DFT results

formula	case	theory	E(ε) − E(0) [meV per atom]	average in-plane stress (tensile positive) [GPa]
B1 SSr	+3.6% isotropic strain within the (110) plane	r2SCAN meta-GGA	21.01	3.478